DFT results

PBEsol predicts that Al substituting for Sc (site 1 of 3) in YSc5N6 in P2/m (1 in 10) has a substitutional energy of 2.27 eV. PET-OMat-S (machine-learned potential) predicts that magnesium-site cadmium (Cd(Mg)) in tetragonal MgPd5P in P4/mmm, No. 123 (1 out of 4) has a substitutional energy of 0.96 eV. PBE gives arsenic-site selenium (Se(As)) (next to 1 Al and 3 In) in monoclinic In2GaAl2As5 in Cm, No. 8 (1 out of 15) (remark: doubtful) a substitutional energy of -0.01 eV. PBE gives aluminum-site tin (Sn(Al)) in rhombohedral LiAlS2 in R3m, No. 160 (1 out of 7) (remark: doubtful: it includes the strain energy of another functional's geometry) a substitutional energy of 2.10 eV. PBE gives aluminum-site cadmium (Cd(Al)) (site 2 of 2) in tetragonal InGa2Al5N8 in P-42m, No. 111 (1 out of 10) a substitutional energy of 5.77 eV. r²SCAN gives aluminum-site silicon (Si(Al)) (site 2 of 2) in trigonal GaAl3As4 in P-3m1, No. 164 (1 out of 12) (remark: doubtful: it includes the strain energy of another functional's geometry) a substitutional energy of 1.20 eV. AM05 predicts that cadmium-site bismuth (Bi(Cd)) in rhombohedral CdHgSSe in R3m, No. 160 (1 out of 7) (remark: doubtful: it includes the strain energy of another functional's geometry) has a substitutional energy of 1.60 eV. MACE-MPA-0 (machine-learned potential) gives cobalt-site nickel (Ni(Co)) in orthorhombic CoWP in Pnma, No. 62 (1 out of 8) a substitutional energy of 0.34 eV.